DFT results

Task: estimate the r²SCAN with independent particles and HSE06's gap result for orthorhombic ditantalum pentoxide (Ta$_{2}$O$_{5}$) in #59.
Answer: ν$_{d}$ 25.3, difference in optical absorption threshold between polarizations 0.15 eV, IPA optical dielectric constant 4.32, theoretical maximum solar cell efficiency for a film 500 nm thick 0.0 % and α at λ = 589 nm 0.00 per μm
Experiment gives Ta2O5 (phase not stated) an electronic permittivity of 4.8.

Q: What does r²SCAN with independent particles and HSE06's gap give for orthorhombic Rb$_{5}$AsS$_{4}$Br$_{2}$ in #38?
A: The ν$_{d}$ is 23.4, the IPA optical dielectric constant is 3.09, the theoretical maximum solar cell efficiency for a film 500 nm thick is 0.4 % and the α at λ = 589 nm is 0.00 per μm.